1. cubic rhenium trioxide [Pm$\bar{3}$m]: DFT-r2SCAN (remark: metallic, and in good metals electrons carry most of the heat) electron thermal conductivity k$_{e}$ at 300 K (WF law) 120 W m⁻¹ K⁻¹, ratio of bulk to shear moduli (K/G) 1.92, longitudinal elastic wave velocity (v$_{l}$) 7.82 km s⁻¹, shear sound velocity 4.33 km s⁻¹, mean acoustic wave velocity 4.83 km s⁻¹, characteristic Debye temperature Θ 609 K, lower limit of lattice thermal conductivity 1.6 W m⁻¹ K⁻¹ [measured: Debye temperature 460 K (ReO3 type, calorimetric, from low-temperature specific heat)]